Simulation summary

- orthorhombic cesium chromium plutonium oxide (CsCrPuO6) (space group Imma, no. 74): r²SCAN+U average partial charge on cesium by Bader partitioning 0.91 e, average partial charge on chromium by Bader partitioning 2.11 e, average partial charge on plutonium by Bader partitioning 2.78 e, average partial charge on oxygen by Bader partitioning -0.97 e
- tetragonal yttrium magnesium palladium germanide (Y2MgPd3Ge4) (space group P-4m2, no. 115): DFT (r2SCAN) average partial charge on yttrium by Bader partitioning 1.76 e, average partial charge on magnesium by Bader partitioning 1.58 e, average partial charge on palladium by Bader partitioning -1.00 e, average partial charge on germanium by Bader partitioning -0.53 e
- C11H17ClPd (space group P-1): r²SCAN+rVV10 average partial charge on palladium by Bader partitioning 0.49 e, average partial charge on carbon by Bader partitioning -0.02 e, average partial charge on hydrogen by Bader partitioning 0.02 e, average partial charge on chlorine by Bader partitioning -0.57 e
- tetragonal barium palladium indium antimonide (BaPd2InSb) (space group P4/nmm, no. 129): r²SCAN+rVV10 average partial charge on barium by Bader partitioning 1.28 e, average partial charge on palladium by Bader partitioning -0.76 e, average partial charge on indium by Bader partitioning 0.27 e, average partial charge on antimony by Bader partitioning -0.03 e
- tetragonal intermetallic V3Cr2Au (space group P4/mmm, no. 123): DFT (r2SCAN) average partial charge on vanadium by Bader partitioning 0.64 e, average partial charge on chromium by Bader partitioning -0.35 e, average partial charge on gold by Bader partitioning -1.21 e
- orthorhombic Sr2Ga2F10·H2O (space group Cmce, no. 64): DFT (r2SCAN) average partial charge on strontium by Bader partitioning 1.75 e, average partial charge on gallium by Bader partitioning 2.19 e, average partial charge on oxygen by Bader partitioning -1.26 e, average partial charge on hydrogen by Bader partitioning 0.67 e, average partial charge on fluorine by Bader partitioning -0.80 e
- β-erbium pyrosilicate: DFT (r2SCAN) average partial charge on erbium by Bader partitioning 2.27 e, average partial charge on silicon by Bader partitioning 3.33 e, average partial charge on oxygen by Bader partitioning -1.60 e
- CsAg2AuBr8 (space group P-1): r²SCAN+rVV10 average partial charge on cesium by Bader partitioning 0.88 e, average partial charge on silver by Bader partitioning 0.50 e, average partial charge on gold by Bader partitioning 0.50 e, average partial charge on bromine by Bader partitioning -0.30 e
- monoclinic Tb(SO4)F·H2O (space group P21/c, no. 14): DFT (r2SCAN) average partial charge on terbium by Bader partitioning 2.38 e, average partial charge on hydrogen by Bader partitioning 0.64 e, average partial charge on sulfur by Bader partitioning 4.12 e, average partial charge on oxygen by Bader partitioning -1.40 e, average partial charge on fluorine by Bader partitioning -0.80 e
- LiScPtAl (space group F-43m): DFT (r2SCAN) average partial charge on lithium by Bader partitioning 0.83 e, average partial charge on scandium by Bader partitioning 1.56 e, average partial charge on platinum by Bader partitioning -3.44 e, average partial charge on aluminum by Bader partitioning 1.04 e
- trigonal potassium cadmium zinc fluoride (K3Cd2ZnF9) (space group P-3m1, no. 164): DFT (r2SCAN) average partial charge on potassium by Bader partitioning 0.91 e, average partial charge on cadmium by Bader partitioning 1.49 e, average partial charge on zinc by Bader partitioning 1.52 e, average partial charge on fluorine by Bader partitioning -0.80 e
- monoclinic cesium rhenium nitride (Cs5Re2N6) (space group C2/c, no. 15): r²SCAN+rVV10 average partial charge on cesium by Bader partitioning 0.80 e, average partial charge on rhenium by Bader partitioning 2.03 e, average partial charge on nitrogen by Bader partitioning -1.34 e
- hexagonal Sc3N2S (space group P63/mmc, no. 194): DFT (r2SCAN) average partial charge on scandium by Bader partitioning 1.77 e, average partial charge on nitrogen by Bader partitioning -1.96 e, average partial charge on sulfur by Bader partitioning -1.39 e
- tetragonal calcium tin antimonide (Ca5Sn2Sb) (space group I4/mcm, no. 140): DFT (r2SCAN) average partial charge on calcium by Bader partitioning 1.32 e, average partial charge on tin by Bader partitioning -1.98 e, average partial charge on antimony by Bader partitioning -2.26 e
- monoclinic yttrium scandium tungsten carbide (YScW2C3) (space group Cm, no. 8): DFT (r2SCAN) average partial charge on yttrium by Bader partitioning 1.71 e, average partial charge on scandium by Bader partitioning 1.69 e, average partial charge on tungsten by Bader partitioning 0.99 e, average partial charge on carbon by Bader partitioning -1.79 e
- hexagonal intermetallic Co6RhPt (space group P-6m2, no. 187): DFT (r2SCAN) average partial charge on cobalt by Bader partitioning 0.24 e, average partial charge on rhodium by Bader partitioning -0.53 e, average partial charge on platinum by Bader partitioning -0.91 e